Simulation summary

We ran r²SCAN on the neutral Sr vacancy (VSr) in rhombohedral Sr7Zr(BO3)6 (R-3) (Wyckoff site 18f, x = 0.04, y = 0.46, z = 0.32, Sr-rich chemical potential) and found that its energy of formation with atoms fixed at their unrelaxed positions is 10.87 eV and its Δμ_tot is 2 μ_B.

When Ni migration by the interstitial mechanism in GaAs (zinc-blende, charge 0) is calculated with r²SCAN, the E_m (3D) is 0.46 eV.

We ran HSE on the N vacancy (VN) in chalcopyrite Ga0.5Al0.5N and found that its acceptor ionization energy (0/−) is 3.88 eV and its transition level ε(0/−) measured down from the CBM is 0.35 eV.

We ran r2SCAN with HSE06 band edges on H in an interstitial position (H(i)) in rhombohedral ordered Mg0.5Hg0.5O (R-3m) (in equilibrium with the competing phases the host would decompose into) (remark: further charges may be stable) and found that its defect formation energy of the +1 charge state for E_F at the valence band edge is -0.71 eV.

When triclinic C30H26Cu3N4O10(010) surface (P-1) (terminated by H (out of 4 H) over half a layer of H, C, C, half a layer of H, C, 3 H (out of 4 H) and C, from the bulk band edges) is calculated with HSE, the EA is 2.83 eV.

We ran r²SCAN on Heusler Ru2TiSn(111) surface (terminated by half a layer of Ti over Ru, from the bulk band edges) and found that its ionization potential is 2.90 eV.

We ran r2SCAN with HSE06 band edges on monoclinic SrMgP3O2N5 (P2_1/c) and found that its p-type doping limit above the VBM is 1.21 eV and its n-type pinning energy below the conduction band minimum is 1.92 eV.

When F on S's site in BiScS3 (P21/m) (site 2e at 0.52 0.25 0.36, in the growth that favours it most) is calculated with r2SCAN+rVV10 with HSE06 band edges, the defect formation energy of the +1 charge state for E_F at the valence band edge is -0.23 eV and the defect formation energy of the 0 charge state for E_F at the valence band edge is 1.57 eV.

We ran r2SCAN+rVV10 on triclinic MoNF3 (P-1) and found that its formation energy is -2.02 eV/atom.

When kesterite Cu2ZnSnSe4(001) surface (I-4) (terminated by half a layer of Se over CuZn) is calculated with r²SCAN, the work function is 4.40 eV.

When the vacancy-C pair (VN–CB) in c-BN is calculated with PBE0 (remark: C_B–v_N can rearrange into a lower defect), the transition level ε(2+/+) measured from the VBM is 2.93 eV and the transition level ε(+/0) measured from the VBM is 4.14 eV.

When the (110) surface of Sr2MnGe2O7 (P-421m) (ending in GeO over 2 O and, on the other side, ending in Sr over 2 O) is calculated with r2SCAN+U, the γ_avg is 1.03 J/m^2, the bulk CBM minus lowest unoccupied surface-state energy is 0.40 eV and the azimuthally averaged mean surface stress (tensile > 0) is -0.1 N/m.

We ran r2SCAN+rVV10 on a dilute Fe impurity in zinc-blende HgS (remark: it replaces Hg) and found that its dissolution enthalpy under solute-saturated conditions is 0.53 eV, its volume change is -13.6 Å³ per solute atom and its magnetic moment of the solute atom is 3.4 μ_B.

When the (101) surface of LaZn2PN4 (I-42m) (ending in half a plane of La over N, from the bulk band edges) is calculated with r²SCAN, the ionization potential is 2.95 eV.

We ran HSE on a randomly substituted solid solution of Ca(Lu0.75Al0.25)2O4 (Pnma) and found that its computed electronic band gap E_g with SOC included is 5.26 eV, its computed band-gap bowing is 1.40 eV and its bowing parameter with spin-orbit coupling is 1.58 eV.

We ran r²SCAN on CuMnO3F (Imma) and found that its Cu–O nearest-neighbor distance is 1.85 Å and its Mn–F nearest-neighbor distance is 1.85 Å.